Calculated properties

We ran r2SCAN+rVV10 on a Si atom (in F3Si; bonded to 3 F, and to N of the surface) of reacted SiF4 (split into F3Si (on N) and F (on Si)) on amorphous Si3N4 slab terminated by NH2 (4.3 nm⁻²) and NH (4.3 nm⁻²) (surface coverage 0.86 nm⁻²) (remark: one small patch, and a learned potential made the glass; the surface is metastable, as it has a lower form; other products may be lower) and found that its shortest Si–F bond length is 1.58 Å, its maximum Si–F bond length is 1.59 Å, its silicon–nitrogen bond distance to the surface is 1.67 Å and its perpendicular height above the outermost heavy atom of the adsorbate-free substrate is 1.1 Å.

We ran r2SCAN+rVV10 on a Si atom (bonded to 4 F, and to O of the surface) of intact adsorbed SiF4 on O-covered Mo(110) (0.50 ML, threefold sites, 2×1) (surface coverage 0.89 nm⁻²) (remark: partly dissociated, with a bond stretched by over 18%; at best metastable, as a reacted form is lower) and found that its shortest Si–F bond length is 1.57 Å, its maximum Si–F bond length is 1.91 Å, its silicon–oxygen bond distance to the surface is 1.72 Å and its perpendicular height above the outermost heavy atom of the adsorbate-free substrate is 1.8 Å.

When a Si atom (bonded to 2 F, and to O of the surface) of intact adsorbed SiF2 on a-Al2O3 (7.2 OH/nm²) (surface coverage 0.90 nm⁻²) is calculated with r2SCAN+rVV10 (remark: one small patch, and a learned potential made the glass; the surface is metastable, as it has a lower form; a bond of the surface opens), the shortest Si–F bond length is 1.65 Å, the maximum Si–F bond length is 1.68 Å, the silicon–oxygen bond distance to the surface is 1.85 Å and the perpendicular height above the outermost heavy atom of the adsorbate-free substrate is 0.3 Å.